{"compound": "AlN(0001), with OH on three in four of the top Al atoms and H2O on the rest", "system": "Br atom (no bond to the surface; accepting 3 H bonds from O) of reacted HBr (split into Br (with no bond to the surface) and H (on O)), coverage 1.00 per nm²", "method": "r²SCAN ΔSCF on r²SCAN+rVV10 geometries", "remark": "not checked against measurements; the slab has an unscreened polarization field; the surface is metastable, as it has a lower form; other products may be lower", "Br 3d5/2 core-electron binding energy shift (ΔCEBE) relative to Br bound to H in an isolated HBr molecule [eV]": -4.63, "initial-state contribution to the Br 3d5/2 core-level shift relative to Br bonded to H in gas-phase HBr [eV]": -2.61, "core-hole screening part of the Br 3d5/2 CLS relative to Br bonded to H in an isolated HBr molecule [eV]": -2.02}
{"compound": "hydroxyl-terminated MgO(111) with 13.1 bridging OH groups per square nanometer", "system": "Br atom (no bond to the surface; accepting 3 H bonds from O) of reacted HBr (split into Br (with no bond to the surface) and H (on O)), surface coverage 1.09 nm⁻²", "method": "PBEsol ΔSCF on r²SCAN+rVV10 geometries", "remark": "not checked against measurements; other products may be lower", "Br 3d5/2 core-electron binding energy shift (ΔCEBE) relative to Br bound to H in an isolated HBr molecule [eV]": -6.46}
{"compound": "bare monoclinic HfO2(-111)", "system": "Br atom (bonded to 2 Hf of the surface) of reacted SiBr4 (split into Br3Si (on Hf and O) and Br (on Hf)), coverage 0.76 per nm²", "method": "HSE06 ΔSCF on r²SCAN+rVV10 geometries", "remark": "not checked against measurements; other products may be lower", "Br 3d5/2 core-electron binding energy shift (ΔCEBE) relative to Br bound to Si in an isolated SiBr4 molecule [eV]": -2.99}
{"compound": "(2×2)-O/Ru(0001) (0.25 ML, hcp hollow)", "system": "Br atom (in Br3Ti; bonded to Ti) of reacted TiBr4 (split into Br3Ti (on O and Ru) and Br (on Ru)), surface coverage 0.99 nm⁻²", "method": "r²SCAN ΔSCF on r²SCAN+rVV10 geometries", "remark": "not checked against measurements; other products may be lower", "BE(Br 3d5/2) + Φ(adsorbate-free surface) − BE(Br 3d5/2, Br bonded to Ti in TiBr4 gas) [eV]": -2.63, "Br 3d5/2 BE shift, initial-state part (adsorbate-free surface WF added, reference: Br bonded to Ti in gas-phase TiBr4) [eV]": -0.85, "electronic relaxation part of the work-function-corrected bromine 3d5/2 XPS shift vs. Br attached to Ti in TiBr4 vapour (Φ of the adsorbate-free surface added) [eV]": -1.78}